Computed values

With r2SCAN meta-GGA, we obtain for Ca3CuZn in C2/m, #12 a 3d-projected electron count per Cu site in the occupied bands of 9.9, a band center ε_3d − EF of occupied Cu states of -2.97 eV, a 3d-projected electron count per Zn site in the occupied bands of 10 and a band center ε_3d − EF of occupied Zn states of -7.24 eV.

With r2SCAN meta-GGA, we obtain for NaAuP2 in C2/c, #15 a 5d-projected electron count per Au site in the occupied bands of 9.6, a VBM-referenced center of mass of the occupied Au 5d partial DOS of -4.56 eV, a 3p-projected electron count per P site in the occupied bands of 3.7 and a VBM-referenced center of mass of the occupied P 3p partial DOS of -3.97 eV.

With r2SCAN meta-GGA, we obtain for Na3Li(NO3)4 in R32, #155 a 2p-projected electron count per N site in the occupied bands of 1.8, a VBM-referenced center of mass of the occupied N 2p partial DOS of -7.68 eV, a 2p-projected electron count per O site in the occupied bands of 4.5 and a VBM-referenced center of mass of the occupied O 2p partial DOS of -3.02 eV.

Calculations on CrCoP2 in Pmc21 with r2SCAN meta-GGA yield a 3d-projected electron count per Cr site in the occupied bands of 5.3, a band center ε_3d − EF of occupied Cr states of -2.47 eV, a 3d-projected electron count per Co site in the occupied bands of 8.0, a band center ε_3d − EF of occupied Co states of -2.41 eV, a 3p-projected electron count per P site in the occupied bands of 3.6 and a band center ε_3p − EF of occupied P states of -4.89 eV.

Calculations on tavorite lithium manganese hydroxyphosphate with r2SCAN+U yield a 3d-projected electron count per Mn site in the occupied bands of 4.9, a VBM-referenced center of mass of the occupied Mn 3d partial DOS of -3.70 eV, a 1s-projected electron count per H site in the occupied bands of 0.3, a VBM-referenced center of mass of the occupied H 1s partial DOS of -6.74 eV, a 3p-projected electron count per P site in the occupied bands of 1.0 and a VBM-referenced center of mass of the occupied P 3p partial DOS of -5.75 eV.

Calculations on Ta3Mo2Au in P4/mmm, #123 with r2SCAN meta-GGA yield a 5d-projected electron count per Ta site in the occupied bands of 3.9, a band center ε_5d − EF of occupied Ta states of -2.39 eV, a 4d-projected electron count per Mo site in the occupied bands of 5.4, a band center ε_4d − EF of occupied Mo states of -2.24 eV, a 5d-projected electron count per Au site in the occupied bands of 9.5 and a band center ε_5d − EF of occupied Au states of -5.66 eV.

Calculations on Hf3NiIr2Zn2Al in Amm2, #38 with r2SCAN meta-GGA yield a 3d-projected electron count per Zn site in the occupied bands of 9.9, a band center ε_3d − EF of occupied Zn states of -7.23 eV, a 3p-projected electron count per Al site in the occupied bands of 2.5 and a band center ε_3p − EF of occupied Al states of -3.39 eV.

Calculations on C20H15I2NO in P-1 with r2SCAN+rVV10 yield a 2p-projected electron count per N site in the occupied bands of 3.3, a VBM-referenced center of mass of the occupied N 2p partial DOS of -4.96 eV, a 5p-projected electron count per I site in the occupied bands of 4.9 and a VBM-referenced center of mass of the occupied I 5p partial DOS of -1.43 eV.

With r2SCAN+rVV10, we obtain for Cs4NiP2S8 in P-1, #2 a 5p-projected electron count per Cs site in the occupied bands of 6.0, a VBM-referenced center of mass of the occupied Cs 5p partial DOS of -8.10 eV, a 3d-projected electron count per Ni site in the occupied bands of 8.7, a VBM-referenced center of mass of the occupied Ni 3d partial DOS of -1.08 eV, a 3p-projected electron count per P site in the occupied bands of 2.8 and a 3p-projected electron count per S site in the occupied bands of 4.7.

With r2SCAN+rVV10, we obtain for C6H15N3O9 in P21, #4 a 2p-projected electron count per C site in the occupied bands of 2.4, a VBM-referenced center of mass of the occupied C 2p partial DOS of -5.28 eV, a 1s-projected electron count per H site in the occupied bands of 0.5, a VBM-referenced center of mass of the occupied H 1s partial DOS of -6.11 eV, a 2p-projected electron count per O site in the occupied bands of 4.7 and a VBM-referenced center of mass of the occupied O 2p partial DOS of -3.14 eV.

Calculations on Cs2Au2GeS4 in Fddd with r2SCAN+rVV10 yield a 4p-projected electron count per Ge site in the occupied bands of 2.2, a 3p-projected electron count per S site in the occupied bands of 4.8 and a VBM-referenced center of mass of the occupied S 3p partial DOS of -2.15 eV.

Calculations on BaAgInSn2 in I-4m2, #119 with r2SCAN meta-GGA yield a 5p-projected electron count per Ba site in the occupied bands of 6.0, a band center ε_5p − EF of occupied Ba states of -14.37 eV, a 4d-projected electron count per Ag site in the occupied bands of 9.8, a band center ε_4d − EF of occupied Ag states of -4.97 eV, a 5s-projected electron count per In site in the occupied bands of 1.2 and a band center ε_5s − EF of occupied In states of -6.01 eV.